[a mean-field microkinetic model on optB88-vdW//rev-vdW-DF2 (worse than guessing on published processes)] three-pulse thermal ALD process for Al3Ta with TaF5 first, Al(CH3)3 second and H2 third on Al-terminated Al3Ta(110), doses: 10 Pa for 2 s then 100 Pa for 10 s then 100 Pa for 10 s, with 5 s purges (remark: this model missed its lab check; saturation is unsure, as dense layers rebuild the surface; self-limited growth, off the film's composition, with solid TaC favoured): net Al GPC at 100 °C = 0.00 atoms/nm², net Ta GPC at 100 °C = 0.46 atoms/nm², net Al GPC at 300 °C = 0.056 atoms/nm², net Ta GPC at 300 °C = 0.68 atoms/nm²
[a mean-field microkinetic model on RPBE//rev-vdW-DF2 (worse than guessing on published processes)] Al3Ti deposition on Al-terminated Al3Ti(110) by thermal ALD with alternating exposures to first TiF4 and then AlH3(N(CH3)3), doses: 10 Pa for 2 s then 100 Pa for 10 s, with 5 s purges (remark: this model missed its lab check; some by-products' volatility is assumed; saturation is unsure, as dense layers rebuild the surface; the cycles deposit an excess of the co-reactant's metal, off the film's composition; the amount may depend on the film's assumed reach; the co-reactant alone keeps depositing its own metal): net Al GPC at 300 °C = 1.6e+06 atoms/nm², net Ti GPC at 300 °C = 4.6 atoms/nm²
[a mean-field microkinetic model on r2SCAN+rVV10//rev-vdW-DF2 (worse than guessing on published processes)] thermal ALD of NiAl on Al/Ni-terminated NiAl(110) from Ni(CH2CHCH2)2, then AlI3, then H2, doses: 10 Pa for 2 s then 100 Pa for 10 s then 100 Pa for 10 s, with 5 s purges (remark: this model missed its lab check; growth from the precursor alone may be false; the model has no sink for the precursor's carbon, so any that stays limits growth; self-limited growth): net Al GPC at 400 °C = 1.2 atoms/nm², net Ni GPC at 400 °C = 1.5 atoms/nm²
[a mean-field microkinetic model on rev-vdW-DF2 (worse than guessing on published processes)] thermal ALD of CuAl2 on Al-terminated θ-CuAl2(001) from [Cu(iPr-amd)]2, then AlH(CH3)2, doses: 10 Pa for 2 s then 100 Pa for 10 s, with 5 s purges, iPr-amd: N,N'-diisopropylacetamidinate (remark: this model missed its lab check; the precursor already loosens a ligand as it lands; the model has no sink for the precursor's carbon, so any that stays limits growth; saturation is unsure, as dense layers rebuild the surface; the cycles deposit an excess of the co-reactant's metal, off the film's composition, with solid AlN favoured; the co-reactant alone keeps depositing its own metal): net Al GPC at 200 °C = 110000 atoms/nm², net Cu GPC at 200 °C = 1.8 atoms/nm², net Al GPC at 400 °C = 3.2e+06 atoms/nm², net Cu GPC at 400 °C = 0.58 atoms/nm²
[a mean-field microkinetic model on RPBE//rev-vdW-DF2 (worse than guessing on published processes)] thermal ALD of RuAl on Al-terminated RuAl(100) from Ru(C6H6)(chd), then Al(CH3)3, then H2, doses: 10 Pa for 2 s then 100 Pa for 10 s then 100 Pa for 10 s, with 5 s purges, chd: 1,3-cyclohexadiene (remark: this model missed its lab check; growth from the precursor alone may be false; the model has no sink for the precursor's carbon, so any that stays limits growth; no growth of RuAl; that may be false, as this functional puts deposition too far uphill): net Al GPC at 100 °C = 0.00 atoms/nm², net Ru GPC at 100 °C = 0.00 atoms/nm²
[a mean-field microkinetic model on RPBE//rev-vdW-DF2 (worse than guessing on published processes)] thermal-mode ALD of RhAl, step 1 Rh(CH2CHCH2)(CO)2, step 2 Al(CH3)2Cl, step 3 H2, on the RhAl(110) growth surface with both Al and Rh in the terminating layer, doses: 10 Pa for 2 s then 100 Pa for 10 s then 100 Pa for 10 s, with 5 s purges (remark: this model missed its lab check; the model has no sink for the precursor's carbon, so any that stays limits growth; self-limited growth, with solid C favoured): net Al GPC at 300 °C = 5.0 atoms/nm², net Rh GPC at 300 °C = 5.0 atoms/nm²
[a mean-field microkinetic model on r2SCAN+rVV10//rev-vdW-DF2 (worse than guessing on published processes)] thermal ALD of TiAl on the Al-terminated (110) face of γ-TiAl with TiI4 in the first half-cycle and Al(CH3)3 in the second, doses: 10 Pa for 2 s then 100 Pa for 10 s, with 5 s purges (remark: this model missed its lab check; saturation is unsure, as dense layers rebuild the surface; the slab's lower magnetic state isn't used; no growth of TiAl, with solid C favoured; that may be false, as this functional puts deposition too far uphill; not yet steady): net Al GPC at 300 °C = 0.11 atoms/nm², net Ti GPC at 300 °C = 0.00 atoms/nm²
[a mean-field microkinetic model on optB88-vdW//rev-vdW-DF2 (worse than guessing on published processes)] thermal-mode ALD of IrAl, step 1 IrH(PF3)4, step 2 AlCl3, step 3 H2, on the IrAl(110) growth surface with both Al and Ir in the terminating layer, doses: 10 Pa for 2 s then 100 Pa for 10 s then 100 Pa for 10 s, with 5 s purges (remark: this model missed its lab check; growth from the precursor alone may be false; no growth of IrAl, with solid IrP2 favoured; that may be false, as this functional puts deposition too far uphill): net Al GPC at 200 °C = 0.00 atoms/nm², net Ir GPC at 200 °C = 0.00 atoms/nm²
[a mean-field microkinetic model on r2SCAN+rVV10//rev-vdW-DF2 (worse than guessing on published processes)] thermal ALD of Al3Sc on Al/Sc-terminated Al3Sc(111) from Sc(MeCp)3, then AlH(CH3)2, doses: 10 Pa for 2 s then 100 Pa for 10 s, with 5 s purges (remark: this model missed its lab check; growth from the precursor alone may be false; the precursor already loosens a ligand as it lands; the model has no sink for the precursor's carbon, so any that stays limits growth; no growth of Al3Sc, with solid Al4C3 favoured; that may be false, as this functional puts deposition too far uphill): net Al GPC at 100 °C = 0.00 atoms/nm², net Sc GPC at 100 °C = 0.00 atoms/nm²
[a mean-field microkinetic model on optB88-vdW//rev-vdW-DF2 (worse than guessing on published processes)] thermal ALD of CoAl on Al/Co-terminated CoAl(110) from Co(iPr-amd)2, then Al(N(CH3)2)3, then H2, doses: 10 Pa for 2 s then 100 Pa for 10 s then 100 Pa for 10 s, with 5 s purges, iPr-amd: N,N'-diisopropylacetamidinate (remark: this model missed its lab check; the precursor already loosens a ligand as it lands; the model has no sink for the precursor's carbon, so any that stays limits growth; self-limited growth, off the film's composition, with solid AlN favoured): net Al GPC at 300 °C = 3.1 atoms/nm², net Co GPC at 300 °C = 0.17 atoms/nm²